Calculated properties

Within r2SCAN, Mo4FeCo3Si4 [Pm] is found to have a bulk modulus of 259 GPa. Within HSE06, In7Ga24SbO48 [P1] is found to have a computed E_g of 1.78 eV. Within HSE06, Bi31CmO16Se32 [P4mm] is found to have a computed E_g of 1.22 eV. Within r2SCAN, Ta3Se4 [P63/m] is found to have a modulus of rigidity of 50 GPa and an E-modulus of 126 GPa. Li2Nb3Ga7O2 [Pmma] was studied in r2SCAN, where its net magnetization equals 0.00 Bohr magnetons per atom. Zn3WO6 [P-421m] was studied in HSE06, where its computed direct band gap equals 3.59 eV and its computed electronic band gap E_g with SOC included equals 3.58 eV. ordered In0.5Ga0.25Al0.25Te [P3m1] was studied in r2SCAN+rVV10, where its density ρ equals 5.22 g/cm3 and its energy of cohesion equals 3.18 eV atom⁻¹. The (101) face of Ca5Pt3 [I4/mcm] was studied in r2SCAN, where its surface formation energy equals 0.74 J/m2.